First-principles data

When tetragonal Cu2ZnSiTe4 (001) on orthorhombic LaAsTe (101) is calculated with r²SCAN+rVV10 with HSE06 band edges (remark: this method missed its lab check), the VBM of the film relative to the substrate is -0.08 eV.
We ran DFT (r2SCAN) on PbYCuS3 (space group No. 62) and found that its √⟨u_a²⟩ of Pb at 298 K is 0.198 Å, its rms displacement of Pb along the b axis at 298 K is 0.173 Å, its square root of the c-axis mean-square displacement (MSD) of Pb at 298 K is 0.132 Å, its √⟨u_a²⟩ of Y at 298 K is 0.084 Å, its rms displacement of Y along the b axis at 298 K is 0.078 Å and its square root of the c-axis mean-square displacement (MSD) of Y at 298 K is 0.101 Å.
When Cu2Al2TeSe3 (space group No. 5) is calculated with DFT (r2SCAN), the polaron mass for holes is 0.70 mₑ.
When the 193Ir Mössbauer spectrum of CaIr2Zn2B (space group P4/mmm) is calculated with DFT (r2SCAN), the electric quadrupole splitting at the iridium nucleus is -4.01 mm/s, the electric field gradient V_zz at Ir is -24.3 ×10²¹ V/m² and the Ir-site field-gradient asymmetry parameter is 0.66.
We ran hybrid DFT (HSE06) on the N–Mg complex (NO–MgAl) in rhombohedral lanthanum aluminium oxide (remark: Mg_Al–N_O(0) is lower with its parts further apart) and found that its E_bind for neutral defects (energy cost of separating the pair) is 1.13 eV.
When Ca4AgZn2 (space group No. 139) is calculated with DFT (r2SCAN), the E_form is -0.16 eV per atom.
When Sr2YRuO6 (strontium yttrium ruthenate) (space group No. 225) is calculated with r²SCAN with spin–orbit coupling, the ruthenium orbital moment m_orb for S ∥ c is -0.016 Bohr magnetons and the orbital contribution to the Ru magnetic moment with spins oriented along the a axis is -0.015 Bohr magnetons.
When Cs6I5 (space group No. 12) is calculated with r²SCAN+rVV10, the mean atomic volume is 61.3 Å³ per atom.
We ran HSE06 with spin–orbit coupling on Mo2Se3S (space group P3m1) and found that its undoped thermopower at 600 K with ∇T along c is 488 uV/K and its undoped thermopower at 900 K with ∇T along c is -124 uV/K.
When negative charge carriers (e⁻) in Ba6Nb2O11 (space group No. 1) is calculated with r²SCAN with spin–orbit coupling, the maximum PF/τ at 300 K is 6.9 ×10¹⁰ W/(m K² s), the maximum PF/τ at 600 K is 9.9 ×10¹⁰ W/(m K² s) and the maximum PF/τ at 900 K is 9.7 ×10¹⁰ W/(m K² s).
We ran r²SCAN with spin–orbit coupling on VFePd4 (space group Pmmm) and found that its Fe orbital moment for magnetization along the b axis is 0.063 Bohr magnetons and its iron orbital moment m_orb for S ∥ c is 0.064 Bohr magnetons.
We ran DFT (r2SCAN) on Ge3N4 (trigermanium tetranitride) (space group No. 220) (at 600 K) and found that its four-phonon scattering as a percentage of all scattering of heat-carrying phonons is 7 and its percentage of lattice thermal conductivity from wave-like tunnelling is 2.
We ran r²SCAN with spin–orbit coupling on Ti2FeCo3 (space group R-3m) and found that its magneto-crystalline anisotropy energy density K_MCA is 0.31 MJ/m³, its magnetic anisotropy energy (MAE) is 0.037 meV per magnetic atom, its anisotropy field is 1.1 T, its magnetic hardness parameter √(K/(μ₀M_s²)) is 0.88 and its upper bound on (BH)_max is 102 kJ/m³.
When CsTlNbCl6 (space group C2/c) is calculated with r²SCAN+rVV10, the T_Curie is 3.6 K, the mean-field estimate of the ordering temperature is 5.7 K, the energy span of the magnon dispersion is 5.2 meV, the quadratic spin-wave dispersion coefficient is 15 meV Å² and the exchange stiffness coefficient is 0.02 pJ/m.
We ran DFT (r2SCAN) on recoil-free γ-ray resonance absorption by gold-197 in Ag2Au (space group No. 12) and found that its electric quadrupole splitting at the gold nucleus is 0.66 mm/s, its electric field gradient V_zz at Au is 5.61 ×10²¹ V/m² and its Au-site field-gradient asymmetry parameter is 0.85.
We ran DFT (r2SCAN) on Na3MoO3F3 (space group R3) and found that its rms vibrational amplitude of sodium along a single axis at T = 298 K is 0.118 Å, its rms vibrational amplitude of molybdenum along a single axis at T = 298 K is 0.085 Å, its rms vibrational amplitude of oxygen along a single axis at T = 298 K is 0.116 Å and its rms vibrational amplitude of fluorine along a single axis at T = 298 K is 0.115 Å.